| Formula | Case | Functional | Result |
|---|---|---|---|
| MoO2(OH)Br···H2O precursor complex on the gas-phase protolysis pathway to MoO2(OH)2 + HBr | calculated as a singlet | ωB97X-D3(BJ) | Mo-Br distance (bond that the reaction breaks) 2.44 Å; Mo-Br Mayer bond order (bond that the reaction breaks) 0.93; H-O distance (bond that the reaction breaks) 0.97 Å; H-O Mayer bond order (bond that the reaction breaks) 0.97; Mo-O distance (bond that the reaction forms) 2.64 Å; Mo-O Mayer bond order (bond that the reaction forms) 0.20 |
| product complex of the gas-phase reaction MoO2Br2 + Si(OH)3(Si(OH)3) → MoO2(Si(OH)3)Br + SiBr(OH)3 | singlet; second reactant: a molecular model of an oxygen vacancy, which is an Si-Si bond; surface modeled: silica | ωB97X-D3(BJ) | Mo-Br distance (bond that the reaction breaks) 4.87 Å; Mo-Br Mayer bond order (bond that the reaction breaks) 0.00; Si-Si distance (bond that the reaction breaks) 3.61 Å; Si-Si Mayer bond order (bond that the reaction breaks) 0.00; Mo-Si distance (bond that the reaction forms) 2.53 Å; Mo-Si Mayer bond order (bond that the reaction forms) 0.90 |